Computed values

According to PBEsol ΔSCF on r²SCAN+rVV10 geometries, an F atom (bonded to 2 Zr of the surface) of reacted F2 (split into 2 × F (on Zr)) on bare monoclinic ZrO2(-111) (coverage 0.75 per nm²) (remark: not checked against measurements; other products may be lower) has a F 1s binding energy minus that of F bonded to F in gaseous F2 of -7.13 eV.
According to r²SCAN ΔSCF, F_N-F_i in GaN (gallium nitride) (charge +1, atom: F with 2 Ga at 1.85 to 1.91 Å and 1 F at 2.13 Å, part of the defect) (remark: such values missed their lab check, which had only other elements) has a F 1s BE shift referenced to the fluorine-on-nitrogen defect with charge +2 of -1.46 eV, an initial-state component of the F 1s XPS chemical shift, referenced to fluorine substituting for nitrogen in the +2 charge state of -2.13 eV and a final-state component of the F 1s CLS (vs. F_N with q = +2) of 0.67 eV.
According to HSE06 ΔSCF on r²SCAN geometries, Al on Hf's site next to F on O's site in HfZrO4 in Pc (polar orthorhombic phase, Hf and Zr in alternate (001) planes, charge 0, on the O site with 2 Hf at 2.04 to 2.13 Å and 1 Zr at 2.17 Å, atom: F with 1 Al at 1.99 Å, 1 Hf at 2.39 Å, 1 Zr at 2.44 Å and 1 O at 2.54 Å, part of the defect) (remark: such values missed their lab check, which had only other elements) has a F 1s BE shift referenced to the fluorine-on-oxygen defect with charge +1 of -0.87 eV.
According to HSE06 ΔSCF on r²SCAN+rVV10 geometries, an F atom (bonded to Cl; one of 2 alike) of intact adsorbed ClF3 on amorphous Al2O3 with 7.2 OH groups/nm² (areal coverage of 0.90 per square nanometer) (remark: not checked against measurements; one small patch, and a learned potential made the glass; the surface is metastable, as it has a lower form; at best metastable, as a reacted form is lower; less sure, as electrons probably drifted into a level that the hole pulls down) has a F 1s core-electron binding energy shift (ΔCEBE) from F attached to Cl by a bond of 1.71 Å in gaseous ClF3 of -1.33 eV.